Formula; Space group; Theory; Rigidity modulus [GPa]; E [GPa]; experimental value
BBO; P2_1/c; r2SCAN+rVV10; 65.4; 164; BaB2O4 (phase not stated): shear modulus 11 GPa, Young's modulus 30 GPa